Calculated properties

InAlSbAs (Pmm2, no. 25) | LDA (remark: doubtful: it includes the strain energy of another functional's geometry) | formation energy: -0.2 eV atom⁻¹
Hg2Zn2Se2TeS (P3m1), 2 + 2 superlattice | PBEsol | formation energy: -0.4 eV atom⁻¹
FeCoB2 (Pmn21) | r²SCAN (remark: doubtful: it includes the strain energy of another functional's geometry) | formation energy: -0.3 eV atom⁻¹
HfZrSe2Te2 (Cm, no. 8), SL with (m, n) = (1, 1) | PBE+D3(BJ) | formation energy: -1.1 eV atom⁻¹